zinc-blende GaAs, missing Ga atom (v_Ga), charge -1, spin 1, about C3v symmetry, nucleus: As with 4 Ga at 2.45 to 2.48 Å, 4.13 Å from the atom with the most spin, mean of 6 alike by DFT-HSE06 (remark: probably depends on the cell's size; the isotropic part lacks core polarization; in a test radical the isotropic part was over 25% off the all-electron value) → ⁷⁵As isotropic hfcc 8.36 MHz, ⁷⁵As dipolar hyperfine coupling A_dip (A∥ = A_iso + 2A_dip) 8.62 MHz